## WMoS3Se, two-dimensional (2D) nanosheet
HSE06 results
remark: doubtful
ionization energy: 5.85 eV

## (100) Hf2MoZn2 surface (No. 65), film 3.6 angstroms in thickness
r²SCAN results
surface energy: 1.92 J/m2

## MnFe2Ni (No. 139)
r²SCAN results
remark: doubtful: it relaxed to a cell whose proportions differ from the given one's by over 8%
density of states within about 0.4 eV of the Fermi level: 0.752 states/eV per atom
spin polarisation near the Fermi level: -50.92 %
largest spin moment on one atom: 3.539 μB

## Ti2AlC (No. 166), neutral aluminum-on-titanium antisite defect, 28-atom host supercell
HSE06 results
density of states within about 0.4 eV of the Fermi level: 0.281 states/eV per atom

## SnSe, (110) film, about 8 Å thick, with S for the outermost Se
AM05 results
electron affinity: 3.70 eV

## SbSeO, sulfur dopant on an antimony site in a sheet, 1 out of 10
HSEsol results
remark: doubtful: the cell isn't fully relaxed
calculated widest gap near the Fermi level: 1.365 eV
calculated gap between filled and empty levels: 1.365 eV
net spin moment of the cell: 1 μB
largest spin moment on one atom: 0.355 μB

## Zr3TiSb2As2 (P3m1), neutral Ti-on-As antisite (next to 3 Ti and 3 Zr), 32-atom cell, from the pure elements
PET-MAD-S 1.6 (machine-learned potential) results
defect formation energy: 4.04 eV

## FrScSe2 (No. 194), rubidium dopant on a francium site, 1 out of 8
BEEF-vdW results
calculated widest gap near the Fermi level: 1.451 eV
calculated gap between filled and empty levels: 1.451 eV

## Ba2SrCaTi4O12 (No. 107)
rigid-ion Morse (force field) results
remark: doubtful
volume: 12.3 Å³/atom

## Sc4Ru2NiGa (No. 166), titanium dopant on a scandium site (next to 3 Ga, 1 Ni, 4 Ru and 6 Sc), 1 out of 16
r²SCAN+rVV10 results
density of states within about 0.4 eV of the Fermi level: 0.487 states/eV per atom

## In4AlN5 (No. 8), neutral nitrogen vacancy (site 1 of 5), 30-atom host supercell
r²SCAN results
remark: doubtful: the result may have an error that comes from the set-up or the analysis
mean outward shift of the defect site's first shell of neighbours: 0.277 Å

## TiRh5Ga4 (No. 123)
r²SCAN results
energy of formation: -0.76 eV/atom

## TaPtIn (No. 216)
HSE06 results
longitudinal speed of sound in a polycrystal: 4.551 km/s
transverse speed of sound in a polycrystal: 2.388 km/s
elastic Debye temperature: 293.1 K

## (110) CaAuIn2 surface (No. 63), film 8.4 angstroms in thickness
HISS+SOC results
work function: 3.16 eV

## LiMg3Rh4Zn4 (No. 8)
r²SCAN results
mean distance from Mg to its 14 nearest neighbours: 2.843 Å
mean distance from Li to its 14 nearest neighbours: 2.819 Å

## SrCuMnSe3 (P21/m), neutral Mn-on-Cu antisite, 24-atom cell
r²SCAN+rVV10 results
density of states within about 0.4 eV of the Fermi level: 0.408 states/eV per atom
spin polarisation near the Fermi level: 91.82 %
net spin moment of the cell: 22 μB
largest spin moment on one atom: 4.285 μB

## Sr3AlO4H (No. 140), neutral oxygen vacancy, 36-atom host supercell
PBEsol results
calculated widest gap near the Fermi level: 2.262 eV
calculated gap between filled and empty levels: 2.262 eV

## MoW2Pt6Cu3 (No. 65)
PET-OMat-S (machine-learned potential) results
transverse speed of sound in a polycrystal: 2.308 km/s
elastic Debye temperature: 313.8 K

## Sr2PtNi3Sb4 (No. 115), neutral antimony vacancy (site 2 of 3), 30-atom host supercell
r²SCAN+SOC results
density of states within about 0.4 eV of the Fermi level: 0.571 states/eV per atom

## (010) Sc2Te3 surface (No. 71), film 14.4 angstroms in thickness
BEEF-vdW results
ionization energy: 5.16 eV

## SrRh4Ga6 (No. 187), neutral gallium interstitial, 33-atom supercell, elemental reference states
PBEsol results
remark: doubtful
defect formation energy: 1.78 eV

## CuGaGe (No. 216)
HSE06 results
remark: doubtful
density of states within about 0.4 eV of the Fermi level: 0.297 states/eV per atom

## Ga6P5As (No. 5)
PET-OMAD-S (machine-learned potential) results
shear modulus (Hill average): 43.80 GPa
Young's modulus (Hill average): 110.1 GPa
Poisson's ratio (Hill average): 0.256
Vickers hardness (empirical estimate): 6.614 GPa
longitudinal speed of sound in a polycrystal: 5.529 km/s
transverse speed of sound in a polycrystal: 3.165 km/s

## KCuTe, (11-20) surface slab, ca. 11 Å thick, in the ordered crystal's own setting, outermost K sites occupied by Na
HSE06 results
ionization energy: 5.00 eV

## FeCo3Pd2 (P-3m1)
EAM (force field) results
volume: 12.7 Å³/atom

## (100) CaTiF6 surface (No. 12), film 12.3 angstroms in thickness
HSE06 results
ionization energy: 10.84 eV

## (100) PtIn5 surface (No. 140), film 7.0 angstroms in thickness
r²SCAN results
mean distance to the nearest neighbour: 2.827 Å
distance between the film's outermost nuclei: 5.490 Å
shortest distance between two atoms: 2.783 Å

## Sr3Al2P4 (C2/c), As substituting for P (site 1 of 2), 1 in 16
DD-r²SCANH results
calculated widest gap near the Fermi level: 2.269 eV
calculated gap between filled and empty levels: 2.269 eV

## C14 TiCr2 (No. 194)
r²SCAN results
energy of formation: 0.10 eV/atom

## Sr2Pd4Sn3As (No. 115), gold dopant on a palladium site (site 3 of 3), 1 out of 16
r²SCAN results
lattice constant a: 4.662 Å
lattice constant c: 10.50 Å
mean distance from the doped site to its 5 nearest neighbours: 2.791 Å
change in volume per atom: 0.667 %

## VSn2 (No. 180)
LDA results
net moment: 0.02 μB/atom

## CaCu4In8 (No. 12), neutral copper vacancy, 26-atom host supercell
r²SCAN results
density of states within about 0.4 eV of the Fermi level: 0.324 states/eV per atom